Calculated properties

MgO in Fm-3m, As on O's site by HSE (remark: not checked against measurements) → spectral width of the emission at T = 300 K (h⁺ capture, initial q = -1) 0.67 eV
α-quartz SiO2(0001) with a geminal silanol density of 9.7 nm⁻², F atom (bonded to O of the surface; accepting an H bond from O) of reacted F2 (split into FHO (with OH from the slab, with no bond to the surface) and F (on Si)), coverage 0.70 per nm² by r2SCAN ΔSCF on r2SCAN+rVV10 geometries (remark: not checked against measurements; other products may be lower) → F 1s initial-state shift vs F bound to F in gaseous F2 -1.25 eV
Rh_Si in MoSi2(112) (tetragonal phase, Si termination, depth 2.5 Å) by BEEF-vdW on rescaled rev-vdW-DF2 geometries (remark: the same calculation in rev-vdW-DF2 missed its lab check on pure metals) → substitutional formation energy E_form (Rh supplied by solid rhodium, Si removed to solid silicon) 1.57 eV, E_segr from a like site at 4.4 Å depth to this site (negative if exothermic) -0.79 eV
NbF5/NbSi2(10-12) (Si-terminated) by rev-vdW-DF2 (remark: this method missed its lab check) → adsorption energy (negative values indicate binding) -0.71 eV, reaction energy of formation from solid niobium, gaseous HF and gaseous H2 -5.41 eV